Hg5S2Te3 (I-4m2) by Stillinger-Weber (force field) -> shear modulus (VRH average) 16.31 GPa, aggregate Young's modulus Y (VRH) 44.12 GPa, elastic constant C11 70.20 GPa, elastic constant C12 34.86 GPa, elastic constant C13 42.62 GPa, elastic constant C33 67.34 GPa
monoclinic HfIn2SiO7 (Cm) by HSE -> theoretical Eg (direct) 4.494 eV
SrNiRuGe2 (I-4m2), -0.8% biaxial strain in the (100) plane by r2SCAN-L -> volume per atom 18.5 Å³ per atom
hexagonal MgHf4N2Te (P-6m2) by LAK -> theoretical band gap Eg 0.00 eV
rhombohedral Zr6NO (R-3) by GGA-PBEsol -> elastic constant C33 224.6 GPa, elastic constant C44 77.77 GPa, Poisson's ratio νH in the Hill approximation 0.299, aggregate compressional wave velocity VP 5.796 km s⁻¹, transverse acoustic velocity vT in polycrystalline form 3.105 km s⁻¹, Debye temperature from elastic constants 397.3 K
Ge2Nb2O7 (C2/m) by GGA-PBEsol -> volume per atom 15.3 Å³ per atom
TiNi3Si2 (P-6m2), on the lattice of VNi3Si2 by r²SCAN -> magnetic moment 0.11 Bohr magnetons per atom
Al6N2P3As (P3m1), +1% biaxial strain in the (0001) plane by SCAN+rVV10 -> volume per atom 17.3 Å³ per atom
rhombohedral AuIrBa2 (R3m), +2.4% (0001) biaxial strain by mTASK -> ⟨vF⟩ 2.276 10⁵ m/s
wurtzite CdS, +1% [1-100] uniaxial strain by r²SCAN -> orientationally averaged effective hole mass (harmonic average) 0.438 m_0, E_strain 0.328 meV per atom, uniaxial stress σ (positive in tension) 0.489 GPa [measured: unstrained CdS (P63mc): hole mass = 0.8 m_e (density-of-states)]
hexagonal GaZn2Zr (P6_3/mmc) by r²SCAN -> density of states within about 0.2 eV of the Fermi energy 0.603 states/eV per atom
monoclinic AgCuSbO3 (Pc) by r²SCAN -> theoretical band gap Eg 1.40 eV
orthorhombic Li2RbBrCl2 (Immm), -1.6% [010] uniaxial strain by r2SCAN+rVV10 -> theoretical band gap Eg 5.66 eV
ScAl2GeNO (R-3m) by LDA -> density of states within about 0.4 eV of the Fermi energy 0.483 states/eV per atom
Cr3Si-type V3Ge, shear strain of +3.6% between the [110] and [001] directions by rMS-RPBEl -> density of states within about 0.2 eV of the Fermi energy 1.394 states/eV per atom
orthorhombic HfLuNO2 (Imma) by TASK -> median optical excitation energy 8.637 eV